{"compound": "Si substituting for Ni at the coincidence interface of Si-terminated NiSi2(111) with N-terminated TiN(111)", "system": "1 antisite/0.88 nm², 7:12 surface-cell match, twist angle 10.9°, strain in TiN of -2.8% and -2.8%", "method": "r2SCAN meta-GGA", "remark": "this method missed its lab check; an idealized interface, with no sites tried inside the TiN; the conductor would break within itself first; the fracture surfaces are metastable", "work-of-separation change per antisite atom, Rice–Wang, NiSi2 fracture surface (embrittling if negative) [eV]": -1.68, "change in the work of separation per unit area, antisite atom on the NiSi2 fracture surface [J/m2]": -0.31}
{"compound": "Si-for-W substitution at the CSL interface of tetragonal WSi2(110) and TiN(111) (Ti-terminated)", "system": "1 antisite/0.71 nm², 4:9 surface-cell match, twist angle 0.2°, strain in TiN of 1.2% and 0.4%", "method": "DFT (PBEsol)", "remark": "the same calculation in r2SCAN missed its lab check; an idealized interface, with no sites tried inside the TiN; the conductor would break within itself first", "work-of-separation change per antisite atom, Rice–Wang, TiN fracture surface (embrittling if negative) [eV]": -0.60}